DFT results

| formula | space group | system | functional | remark | result | expt. |
|---|---|---|---|---|---|---|
| NbVTe4 | P-3m1 | 1/1 SL | optPBE-vdW | - | average DOS within approximately ±0.4 eV of the Fermi level 0.766 states/eV per atom; spin polarization near the Fermi level 22.73 %; maximum atom-resolved spin moment 1.048 μ_B | - |
| Gd4BiSbO4 | P4/mmm | 1/1 SL | HSE06 | - | enthalpy of formation -2.75 eV per atom | - |
| SnS | P21/m | - | rev-vdW-DF2 | - | CBM effective mass 0.21 m_e | SnS (Pnma): electron mass 0.45 m_e (density-of-states, approximate) |
| Fe4Ti2SiGe | P4/mmm | 1/1 SL | PBEsol | - | volume per atom 11.4 A^3/atom | - |
| VFeNiPt | P4/mmm | 1/1 SL | PBEsol | doubtful | enthalpy of formation -0.27 eV per atom | - |
| CsSnI3 | R3m | - | LAK | doubtful: it includes the strain energy of another functional's geometry | enthalpy of formation -1.15 eV per atom | - |
| YS2 | Immm | - | MACE-MPA-0 (machine-learned potential) | - | enthalpy of formation -1.71 eV per atom | - |
| RuBC | P21/m | 2/2 SL | PBEsol | - | average DOS within approximately ±0.4 eV of the Fermi level 0.408 states/eV per atom | - |
| Nb10CuAg | Cmmm | 1/1 SL | PET-MAD-S 1.6 (machine-learned potential) | - | Hill-averaged shear modulus GH 42.23 GPa; E_Hill 115.5 GPa; polycrystalline Poisson's ratio ν (Hill average) 0.368; longitudinal wave velocity of the polycrystalline aggregate 4.817 km s⁻¹; polycrystalline shear wave velocity 2.201 km s⁻¹; Debye temperature from elastic constants 284.6 K | - |
| TiNbW2C3 | Cm | 1/1 SL | PET-MAD-S 1.6 (machine-learned potential) | - | Hill-averaged shear modulus GH 125.5 GPa; E_Hill 324.9 GPa; Γ-point frequency of the computational cell's topmost phonon branch 731.5 cm^-1; polycrystalline Poisson's ratio ν (Hill average) 0.294; longitudinal wave velocity of the polycrystalline aggregate 6.205 km s⁻¹; polycrystalline shear wave velocity 3.350 km s⁻¹ | - |
| AgAuIn2 | Pmc21 | 1/1 SL | r2SCAN | - | volume per atom 21.4 A^3/atom | - |
| MoSi2-type Ti2Zn | I4/mmm | - | LDA | doubtful: it includes the strain energy of another functional's geometry | enthalpy of formation -0.15 eV per atom | - |
| BaSrPb4 | P21/m | 2/2 SL | PET-OMAD-S (machine-learned potential) | doubtful: it relaxed to a cell whose proportions differ from the given one's by over 8% | Hill-averaged shear modulus GH 12.42 GPa; E_Hill 32.68 GPa; polycrystalline Poisson's ratio ν (Hill average) 0.316; longitudinal wave velocity of the polycrystalline aggregate 2.359 km s⁻¹; polycrystalline shear wave velocity 1.224 km s⁻¹; Debye temperature from elastic constants 124.5 K | - |
| TiAu5 | Cmmm | - | r2SCAN | - | volume per atom 17.3 A^3/atom | - |
| CoNi3S4 | P-43m | - | PBEsol+DMFT | - | calculated energy gap 0.00 eV | - |
| MgAlGaSe4 | P222 | 1/1 SL | TM | doubtful | hole effective mass (harmonic mean over directions) 1.277 m_e | - |